| Crystal | Space group | Functional | Remark | Magnetic moment [μB/atom] |
|---|---|---|---|---|
| Ru7La3 | P2_1/m | r2SCAN | - | 0.00 |
| Sc3Nb2Fe8Zn2 | I-4 | r2SCAN | - | 0.89 |
| MoAlYN4 | I222 | r2SCAN | - | 0.00 |
| RuInO3 | Pnma | r2SCAN | - | 0.20 |
| SrSmCrRuO6 | P2/c | r2SCAN | 4f moments left out | 0.00 |
| Ga8C | Fmm2 | r2SCAN | - | 0.00 |
| CuCo2Ge3 | Pnma | r2SCAN | - | 0.00 |
| HfBaTe2 | Pm | r2SCAN | - | 0.00 |
| HfMnCu2S4 | P2_1/c | r2SCAN+rVV10 | - | 0.00 |
| CaSeO3 | P2_1/m | r2SCAN+U | - | 0.00 |
| WZr2B4N | R-3m | r2SCAN | - | 0.00 |
| MgThN2 | P3m1 | r2SCAN | - | 0.00 |
| Bi2TaTi | Cm | r2SCAN+rVV10 | - | 0.00 |
| WAl2O5 | Pnnm | r2SCAN | - | 0.00 |
| AlFe4La2Si3 | Amm2 | r2SCAN | the magnetic order is undecided | 0.00 |
| Cu2SrO3 | I4_1/amd | r2SCAN | - | 0.00 |
| ScSb | P6_3/mmc | r2SCAN | - | 0.00 |
| Sn2Al3F17 | R-3m | r2SCAN | - | 0.00 |
| Ni3SnO5 | C2/c | r2SCAN+U+rVV10 | - | 0.00 |
| VCr2O5 | P-1 | r2SCAN+U | - | 0.00 |
| α-MnO2 | - | r2SCANh | - | 0.00 |
| RhHfO5B | P-1 | r2SCAN | - | 0.00 |
| CaScCF | P42/mmc | r2SCAN | - | 0.00 |
| AlCoFe15Mo3Lu10 | R3m | r2SCAN | - | 0.25 |